First-principles data

C6H5CuN4O2S (space group P21/c) by r²SCAN+rVV10 => Cu 3d PDOS per atom integrated over occupied states 9.7, occupied Cu 3d band centre relative to the VBM -1.45 eV, C 2p PDOS per atom integrated over occupied states 2.4, occupied C 2p band centre relative to the VBM -6.24 eV, O 2p PDOS per atom integrated over occupied states 4.4, occupied O 2p band centre relative to the VBM -4.81 eV
NiMn2Ti3P6O24 (space group #146) by r²SCAN+U => P 3p PDOS per atom integrated over occupied states 1.0, occupied P 3p band centre relative to the VBM -5.76 eV, O 2p PDOS per atom integrated over occupied states 5.0, occupied O 2p band centre relative to the VBM -3.56 eV
ReKCsF6 (space group #163) by r2SCAN => Cs 5p PDOS per atom integrated over occupied states 6.0, occupied Cs 5p band centre relative to the VBM -7.67 eV, K 3p PDOS per atom integrated over occupied states 6.0, occupied K 3p band centre relative to the VBM -12.89 eV, Re 5d PDOS per atom integrated over occupied states 4.3, occupied Re 5d band centre relative to the VBM -3.38 eV
V2Te2O9 (space group #14) by r2SCAN => O 2p PDOS per atom integrated over occupied states 4.8, occupied O 2p band centre relative to the VBM -2.71 eV
Pd4MnBa2As3 (space group #115) by r2SCAN => As 4s PDOS per atom integrated over occupied states 1.7, DOS-weighted average of E − EF over occupied As 4s states -11.18 eV, As 4p PDOS per atom integrated over occupied states 4.0, DOS-weighted average of E − EF over occupied As 4p states -3.30 eV
AmScSe3 (space group #63) by r2SCAN => Sc 3d PDOS per atom integrated over occupied states 1.6, Am 6d PDOS per atom integrated over occupied states 1.9, Am 5f PDOS per atom integrated over occupied states 6.5, DOS-weighted average of E − EF over occupied Am 5f states -0.71 eV, Se 4p PDOS per atom integrated over occupied states 4.6, DOS-weighted average of E − EF over occupied Se 4p states -2.37 eV
Sc2Ga2Te (space group R-3m) by r2SCAN => Te 5s PDOS per atom integrated over occupied states 1.7, DOS-weighted average of E − EF over occupied Te 5s states -12.23 eV, Te 5p PDOS per atom integrated over occupied states 4.6, DOS-weighted average of E − EF over occupied Te 5p states -3.84 eV
CsKSnSe2S (space group C2/m) by r²SCAN+rVV10 => Cs 5p PDOS per atom integrated over occupied states 6.0, occupied Cs 5p band centre relative to the VBM -7.60 eV, K 3p PDOS per atom integrated over occupied states 6.0, occupied K 3p band centre relative to the VBM -13.05 eV, Sn 5s PDOS per atom integrated over occupied states 1.2, occupied Sn 5s band centre relative to the VBM -7.76 eV
Tl6TeO12 (space group #148) by r2SCAN => Tl 6s PDOS per atom integrated over occupied states 0.8, occupied Tl 6s band centre relative to the VBM -5.01 eV, Tl 6p PDOS per atom integrated over occupied states 0.7, occupied Tl 6p band centre relative to the VBM -2.77 eV, Te 5s PDOS per atom integrated over occupied states 0.7, occupied Te 5s band centre relative to the VBM -9.08 eV
AlCuCaSi2 (space group #119) by r2SCAN => Cu 3d PDOS per atom integrated over occupied states 9.7, DOS-weighted average of E − EF over occupied Cu 3d states -4.06 eV, Al 3p PDOS per atom integrated over occupied states 2.3, DOS-weighted average of E − EF over occupied Al 3p states -5.22 eV, Si 3p PDOS per atom integrated over occupied states 3.5, DOS-weighted average of E − EF over occupied Si 3p states -4.00 eV
C7H7BN2O (space group P21/c) by r²SCAN+rVV10 => C 2p PDOS per atom integrated over occupied states 2.9, occupied C 2p band centre relative to the VBM -4.92 eV, H 1s PDOS per atom integrated over occupied states 0.6, occupied H 1s band centre relative to the VBM -6.47 eV, B 2p PDOS per atom integrated over occupied states 1.5, occupied B 2p band centre relative to the VBM -5.08 eV
Li2Tl2GeTe4 (space group Fmm2) by r²SCAN+rVV10 => Te 5s PDOS per atom integrated over occupied states 1.8, occupied Te 5s band centre relative to the VBM -10.50 eV, Te 5p PDOS per atom integrated over occupied states 4.5, occupied Te 5p band centre relative to the VBM -1.85 eV
Al3Cu2IrZr3 (space group #189) by r2SCAN => Al 3p PDOS per atom integrated over occupied states 2.5, DOS-weighted average of E − EF over occupied Al 3p states -2.88 eV
Pd6Ba2SiP (space group #166) by r2SCAN => P 3p PDOS per atom integrated over occupied states 3.9, DOS-weighted average of E − EF over occupied P 3p states -4.29 eV
C11H13N3O3 (space group #2) by r²SCAN+rVV10 => N 2p PDOS per atom integrated over occupied states 3.1, occupied N 2p band centre relative to the VBM -4.14 eV
SnAgLu (space group #186) by r2SCAN => Sn 5s PDOS per atom integrated over occupied states 1.4, DOS-weighted average of E − EF over occupied Sn 5s states -8.15 eV, Sn 5p PDOS per atom integrated over occupied states 3.3, DOS-weighted average of E − EF over occupied Sn 5p states -2.88 eV
WRuRhIr (space group Pmmm) by r2SCAN => Ir 5d PDOS per atom integrated over occupied states 7.8, DOS-weighted average of E − EF over occupied Ir 5d states -3.82 eV
Ru3MnNb2 (space group #194) by r2SCAN => Nb 4d PDOS per atom integrated over occupied states 4.1, DOS-weighted average of E − EF over occupied Nb 4d states -2.39 eV, Mn 3d PDOS per atom integrated over occupied states 5.6, DOS-weighted average of E − EF over occupied Mn 3d states -2.63 eV, Ru 4d PDOS per atom integrated over occupied states 7.2, DOS-weighted average of E − EF over occupied Ru 4d states -3.10 eV
U2AcCs3Te6 (space group #12) by r²SCAN+rVV10 => Cs 5p PDOS per atom integrated over occupied states 6.0, occupied Cs 5p band centre relative to the VBM -9.68 eV, Ac 6d PDOS per atom integrated over occupied states 1.8, Ac 5f PDOS per atom integrated over occupied states 0.4, occupied Ac 5f band centre relative to the VBM -3.51 eV, U 6d PDOS per atom integrated over occupied states 1.9
PtRh5S8 (space group F-43m) by r2SCAN => Pt 5d PDOS per atom integrated over occupied states 8.7, DOS-weighted average of E − EF over occupied Pt 5d states -3.50 eV, Rh 4d PDOS per atom integrated over occupied states 7.9, DOS-weighted average of E − EF over occupied Rh 4d states -3.03 eV, S 3p PDOS per atom integrated over occupied states 4.3, DOS-weighted average of E − EF over occupied S 3p states -4.65 eV
Ni5Zn4Al (space group P4/mmm) by r2SCAN => Ni 3d PDOS per atom integrated over occupied states 9.0, DOS-weighted average of E − EF over occupied Ni 3d states -1.97 eV, Zn 3d PDOS per atom integrated over occupied states 10, DOS-weighted average of E − EF over occupied Zn 3d states -7.47 eV, Al 3p PDOS per atom integrated over occupied states 2.6, DOS-weighted average of E − EF over occupied Al 3p states -4.58 eV
C14H18 (space group #14) by r²SCAN+rVV10 => C 2p PDOS per atom integrated over occupied states 3.1, occupied C 2p band centre relative to the VBM -4.61 eV, H 1s PDOS per atom integrated over occupied states 0.7, occupied H 1s band centre relative to the VBM -5.77 eV
MnHf3Sc3Sb2 (space group #189) by r2SCAN => Sc 3d PDOS per atom integrated over occupied states 1.8, DOS-weighted average of E − EF over occupied Sc 3d states -1.54 eV, Hf 5d PDOS per atom integrated over occupied states 3.1, DOS-weighted average of E − EF over occupied Hf 5d states -1.69 eV, Mn 3d PDOS per atom integrated over occupied states 5.7, DOS-weighted average of E − EF over occupied Mn 3d states -2.32 eV
InPd4Ti5 (space group #47) by r2SCAN => In 5p PDOS per atom integrated over occupied states 2.6, DOS-weighted average of E − EF over occupied In 5p states -3.13 eV
p-dichlorobenzene (C6H4Cl2) (space group #14) by r²SCAN+rVV10 => C 2p PDOS per atom integrated over occupied states 3.0, H 1s PDOS per atom integrated over occupied states 0.7, occupied H 1s band centre relative to the VBM -5.61 eV, Cl 3p PDOS per atom integrated over occupied states 5.1, occupied Cl 3p band centre relative to the VBM -2.94 eV
TiW3P6O24 (space group #1) by r²SCAN+U => O 2p PDOS per atom integrated over occupied states 5.0, occupied O 2p band centre relative to the VBM -4.88 eV
InCo6Zr12 (space group #204) by r2SCAN => Zr 4d PDOS per atom integrated over occupied states 3.1, DOS-weighted average of E − EF over occupied Zr 4d states -1.97 eV, Co 3d PDOS per atom integrated over occupied states 7.9, DOS-weighted average of E − EF over occupied Co 3d states -2.03 eV, In 5s PDOS per atom integrated over occupied states 1.2, DOS-weighted average of E − EF over occupied In 5s states -6.23 eV
C14H14Br2N4Pb (space group P2/c) by r²SCAN+rVV10 => Pb 6s PDOS per atom integrated over occupied states 2.0, occupied Pb 6s band centre relative to the VBM -6.02 eV, Pb 6p PDOS per atom integrated over occupied states 1.1, occupied Pb 6p band centre relative to the VBM -2.44 eV, C 2p PDOS per atom integrated over occupied states 2.8, occupied C 2p band centre relative to the VBM -5.23 eV
NaPuH2F6 (space group #14) by r²SCAN+U => Pu 6d PDOS per atom integrated over occupied states 0.9, occupied Pu 6d band centre relative to the VBM -6.02 eV, Pu 5f PDOS per atom integrated over occupied states 5.2, occupied Pu 5f band centre relative to the VBM -0.62 eV, H 1s PDOS per atom integrated over occupied states 0.3, occupied H 1s band centre relative to the VBM -9.64 eV
C19H13BrO2 (space group #4) by r²SCAN+rVV10 => C 2p PDOS per atom integrated over occupied states 2.8, occupied C 2p band centre relative to the VBM -4.95 eV, H 1s PDOS per atom integrated over occupied states 0.7, occupied H 1s band centre relative to the VBM -5.83 eV, O 2p PDOS per atom integrated over occupied states 4.5, occupied O 2p band centre relative to the VBM -4.20 eV
Cs3BiF8 (space group P63mc) by r2SCAN => Cs 5p PDOS per atom integrated over occupied states 5.9, occupied Cs 5p band centre relative to the VBM -5.54 eV, Bi 6s PDOS per atom integrated over occupied states 1.0, occupied Bi 6s band centre relative to the VBM -9.72 eV, Bi 6p PDOS per atom integrated over occupied states 0.8, occupied Bi 6p band centre relative to the VBM -5.12 eV
PuNi3-type GdFe3 (space group R-3m) by r2SCAN => Gd 5d PDOS per atom integrated over occupied states 2.5, DOS-weighted average of E − EF over occupied Gd 5d states -2.00 eV, Gd 4f PDOS per atom integrated over occupied states 7.0, DOS-weighted average of E − EF over occupied Gd 4f states -4.64 eV, Fe 3d PDOS per atom integrated over occupied states 6.7, DOS-weighted average of E − EF over occupied Fe 3d states -2.33 eV